Simulation summary

Compound; Space group; Method; Average electron effective mass [m0]
BaThN2; P6_3/mmc; r2SCAN meta-GGA; 0.46
RbGdTeSe; R3m; r2SCAN+rVV10; 0.66
TlSeO3; P2_1/c; r2SCAN meta-GGA; 1.10
EuCO3; Pnma; r2SCAN meta-GGA; 1.10